Simulation summary

Q: What does DFT (r2SCAN) give for a Hf atom occupying an Y lattice site adjacent to a Si atom occupying an Y lattice site in cubic yttrium oxide (space group Ia3̄, cubic) (defect charge -2, C1 point symmetry)?
A: The mean distance from Si to 2 O neighbours (for the defect's Si) is 1.781 Å and the net spin moment is 0 μB.